Task: estimate the DD-PBE0 on HSE06 geometries result for interstitial N in wurtzite GaN [P63mc] (charge +1, spin 1, about Cs symmetry).
Answer: spin population summed over all Ga atoms 0.16 electrons and spin population summed over all N atoms 1.84 electrons

Task: estimate the PBEsol on HSE06 geometries result for a sulfur-on-oxygen substitution (SO) in indium gallium zinc oxide [#10] (Ga and Zn arranged in rows, defect charge +1, total spin 1/2, O position surrounded by 2 Ga and 2 Zn at an average distance of 2.03 Å, approximate point group Cs) (remark: this charge is never the stable one).
Answer: spin population summed over all Ga atoms 0.00 electrons, spin population summed over all In atoms 0.00 electrons, spin population summed over all O atoms 0.49 electrons, spin population summed over all S atoms 0.42 electrons and spin population summed over all Zn atoms 0.09 electrons

Task: estimate the HSE06 hybrid DFT result for nitrogen in an interstitial position (N<sub>i</sub>) in β-gallium sesquioxide (charge state 0, total spin 1/2, approximate point group C1).
Answer: spin population summed over all Ga atoms 0.02 electrons, spin population summed over all N atoms 0.67 electrons and spin population summed over all O atoms 0.31 electrons